BeB2C2 (Cc) was studied in DD-RSH-CAM, where its computed band gap equals 2.36 eV.